Computed values

PBE run on SeTe2Zn3 in P3m1, no. 156, neutral tellurium antisite on the selenium site (Te_Se), 24-site supercell, all Δμ = 0 relative to the elemental phases finished: formation energy E_f = 0.39 eV
PBE+D3(BJ) run on Hf3Se8Sn in P-3m1, no. 164, neutral missing hafnium atom (v_Hf), 36-site supercell, all Δμ = 0 relative to the elemental phases finished: formation energy E_f = 7.01 eV
r2SCAN run on Ti2Ag in I4/mmm, neutral N interstitial, under +2% of biaxial strain in the (001) plane, 27-atom cell, Ti-rich (remark: doubtful: it includes the strain energy of another functional's geometry) finished: formation energy E_f = -2.58 eV
LDA run on Al3As2GaPSb in Pm, no. 6, neutral native arsenic interstitial (As_i), 32-site supercell, all Δμ = 0 relative to the elemental phases (remark: doubtful: it includes the strain energy of another functional's geometry) finished: formation energy E_f = 2.37 eV
PBE run on Cu3Au-type MnNi3, neutral missing nickel atom (v_Ni), Mn-rich environment, 32 atoms per supercell finished: formation energy E_f = 1.72 eV
PBEsol run on Br2Cs3I2Rb in R-3m, no. 166, neutral missing bromine atom (v_Br), 32-site supercell, all Δμ = 0 relative to the elemental phases finished: formation energy E_f = 4.05 eV
SevenNet-l3i5 (machine-learned potential) run on S4SnTi in P-3m1, no. 164, neutral missing sulfur atom (v_S) (next to 3 Sn), 24-site supercell, all Δμ = 0 relative to the elemental phases (remark: doubtful: it includes the strain energy of another functional's geometry) finished: formation energy E_f = 1.31 eV
PBE run on LiGeNbO5 in Pnma, neutral Li-on-Nb antisite, 32-atom cell, from the pure elements finished: formation energy E_f = 11.91 eV
SevenNet-l3i5+D3(BJ) (machine-learned potential) run on zinc-blende AsIn, neutral missing arsenic atom (v_As), As-rich environment, 32 atoms per supercell finished: formation energy E_f = 1.68 eV
r2SCAN run on moncheite (PtTe2), neutral native tellurium interstitial (Te_i), Pt-rich environment, 27 atoms per supercell finished: formation energy E_f = 4.19 eV
r2SCAN run on Cd3Se2Te2Zn in P3m1, no. 156, neutral cadmium antisite on the selenium site (Cd_Se) (next to 1 Cd and 3 Zn), 32-site supercell, all Δμ = 0 relative to the elemental phases finished: formation energy E_f = 3.48 eV
PET-OMAD-S (machine-learned potential) run on CNTi2 in R-3m, no. 166, neutral missing carbon atom (v_C), 32-site supercell, all Δμ = 0 relative to the elemental phases finished: formation energy E_f = 1.20 eV
PET-OMat-S (machine-learned potential) run on BN in P-6m2, no. 187, neutral interstitial hydrogen (H_i), B-rich environment, 36 atoms per supercell (remark: doubtful: it includes the strain energy of another functional's geometry) finished: formation energy E_f = 1.83 eV
PET-OMat-S (machine-learned potential) run on 2H-Se2W, neutral interstitial lithium (Li_i), Se-rich environment, 24 atoms per supercell (remark: doubtful: it includes the strain energy of another functional's geometry) finished: formation energy E_f = -0.31 eV
PBE run on zhangpeishanite (BaClF), neutral missing barium atom (v_Ba), 24-site supercell, all Δμ = 0 relative to the elemental phases finished: formation energy E_f = 11.04 eV
r2SCAN+rVV10 run on CSi4 in C2/m, no. 12, neutral carbon antisite on the silicon site (C_Si) (site 2 of 4), Si-rich environment, 30 atoms per supercell finished: formation energy E_f = -1.16 eV